{"formula": "WMoSSe3", "sg": "P3m1", "xc": "PBEsol", "remark": "doubtful: it includes the strain energy of another functional's geometry", "E_form [eV per atom]": -0.71}